Task: estimate the ωB97M-V//ωB97X-D3(BJ) result for the gas-phase dissociation SnMe(NMe2)⁺ → Sn(NMe2)⁺ + CH3 (remark: not checked against measurements).
Answer: dissociation energy at 0 K 1.29 eV

Q: What does ωB97M-V//ωB97X-D3(BJ) give for the gas-phase dissociation MoCl5(NMe3)⁻ → MoCl5⁻ + NMe3 (remark: not checked against measurements; far from the other functionals)?
A: The dissociation energy at 0 K is 0.67 eV.

Q: What does ωB97M-V//ωB97X-D3(BJ) give for the gas-phase dissociation Hf(CH2Ph)Cl3⁺ (rearranged) → Hf(CH2Ph)Cl2⁺ (rearranged) + Cl (remark: not checked against measurements)?
A: The dissociation energy at 0 K is 3.12 eV.

Task: estimate the ωB97M-V//ωB97X-D3(BJ) result for the gas-phase dissociation CuCp(OH)⁺ → CuCp⁺ + OH (remark: not checked against measurements).
Answer: dissociation energy at 0 K 2.11 eV

Task: estimate the ωB97M-V//ωB97X-D3(BJ) result for the OsO⁺ + Cl dissociation pathway of isolated OsOCl⁺ (remark: not checked against measurements; a ground state's spin is unsure).
Answer: dissociation energy at 0 K 4.17 eV

Task: estimate the ωB97M-V//ωB97X-D3(BJ) result for the SSCl⁻ + Cl dissociation channel of isolated S2Cl2⁻ (parent molecule: disulfur dichloride) (remark: not checked against measurements; a ground state's spin is unsure).
Answer: dissociation energy at 0 K 1.93 eV

Q: What does ωB97M-V//ωB97X-D3(BJ) give for the dissociation of Pd(OH)2⁺ into Pd(OH) and OH⁺ in the gas phase (remark: not checked against measurements)?
A: The dissociation energy at 0 K is 5.62 eV.

Task: estimate the ωB97M-V//ωB97X-D3(BJ) result for the gas-phase dissociation Ru(C4H6)(CO)⁺ → Ru(CO)⁺ + 1,3-C4H6 (ligand: butadiene) (remark: not checked against measurements; unsure, as CCSD(T) disagrees).
Answer: dissociation energy at 0 K 2.96 eV

Q: What does ωB97M-V//ωB97X-D3(BJ) give for the gas-phase dissociation CoCl2(AsH3)⁺ → CoCl(AsH3) + Cl⁺ (remark: not checked against measurements; a ground state's spin is unsure)?
A: The dissociation energy at 0 K is 7.16 eV.

Q: What does ωB97M-V//ωB97X-D3(BJ) give for the gas-phase dissociation SiBrI⁻ → SiI + Br⁻ (remark: not checked against measurements)?
A: The dissociation energy at 0 K is 1.93 eV.

Q: What does ωB97M-V//ωB97X-D3(BJ) give for the gas-phase dissociation InMeBr⁺ → InBr + CH3⁺ (remark: not checked against measurements)?
A: The dissociation energy at 0 K is 3.56 eV.

Task: estimate the ωB97M-V//ωB97X-D3(BJ) result for the gas-phase dissociation InMe3(PH3)⁺ → InMe2(PH3)⁺ + CH3 (remark: not checked against measurements).
Answer: dissociation energy at 0 K 0.43 eV

Task: estimate the ωB97M-V//ωB97X-D3(BJ) result for the gas-phase dissociation SiCpF2⁺ (rearranged) → SiCpF + F⁺ (remark: not checked against measurements).
Answer: dissociation energy at 0 K 15.02 eV

Task: estimate the ωB97M-V//ωB97X-D3(BJ) result for the gas-phase dissociation SbH2Ph⁺ → SbHPh + H⁺ (remark: not checked against measurements).
Answer: dissociation energy at 0 K 7.81 eV

Q: What does ωB97M-V//ωB97X-D3(BJ) give for the gas-phase dissociation SnH3F⁻ → SnH2F + H⁻ (remark: not checked against measurements)?
A: The dissociation energy at 0 K is 2.60 eV.

Q: What does ωB97M-V//ωB97X-D3(BJ) give for the WF2(NH2)⁺ + F dissociation pathway of isolated WF3(NH2)⁺ (remark: not checked against measurements; a ground state's spin is unsure)?
A: The dissociation energy at 0 K is 5.21 eV.